DFT results

compound; symmetry; system; theory; remark; result; lab value
rhombohedral Y5C; R-3m; -; r²SCAN; the magnetic order is undecided; net magnetization 0.26 μ_B/atom; -
NbVMn4; F-43m; (331) surface; r²SCAN; -; specific surface energy 2.28 J m-2; -
MgZnTe2; P-4m2; -; HSE; -; formation energy -0.82 eV atom⁻¹; -
orthorhombic Ti4OsCu; Cmmm; -; HSE06+D3; -; formation energy -0.33 eV atom⁻¹; -
orthorhombic TiRu3B2; Cmc2_1; -; r²SCAN; -; "mass per unit volume 9.04 g/cm^3; E_hull (compound itself excluded from the hull) -21 meV atom⁻¹; cohesive energy 6.57 eV atom⁻¹; D(EF) 0.26 per eV per atom"; -
K3Mg2Mn4Zn6P9; C2/m; -; r²SCAN; -; bulk modulus B0 48 GPa; -
Ge3MoSe6; P3m1; -; r²SCAN+rVV10; -; net magnetization 0.00 μ_B/atom; -
cubic BeAl2O4; Fd-3m; -; r²SCAN; -; formation energy -3.19 eV atom⁻¹; BeAl2O4 (Pnma): formation enthalpy -549.4 kcal/mol (298 K)
tetragonal FeRuIrAl; P4mm; -; r²SCAN; -; bulk modulus B0 244 GPa; -
cubic Fe8CoRuRh6 (210) surface; Pm-3m; -; r²SCAN; -; specific surface energy 2.50 J m-2; -
trigonal Ca4AuSb3; P-31m; -; r²SCAN; -; "mass per unit volume 4.58 g/cm^3; E_hull (compound itself excluded from the hull) 68 meV atom⁻¹; cohesive energy 3.47 eV atom⁻¹"; -
tetragonal KCrSb; P4/nmm; -; r²SCAN+rVV10; -; net magnetization 1.33 μ_B/atom; -